First-principles data

amorphous InGaZnO4 of low density (4.75 g/cm³), O atom (bonded to 2 In and 2 Zn; 3.17 Å from the defect) at an O vacancy holding one H (charge +1; as H on metal; the missing O was bonded to 1 In, 1 Ga and 1 Zn; nearest metals In at 2.0 Å, Zn at 2.0 Å, Ga at 3.4 Å, In at 3.6 Å and Zn at 4.1 Å)
functional: DFT-r2SCAN
remark: not checked against measurements; a learned potential made the glass; without the cell's charged background, about 0.2 eV higher per unit of positive charge; with the core hole its sign may differ
initial-state O 1s binding-energy shift (relative to its element's mean in the defect-free film): 0.30 eV
initial-state O 1s binding-energy shift (relative to the same atom without the defect): 0.02 eV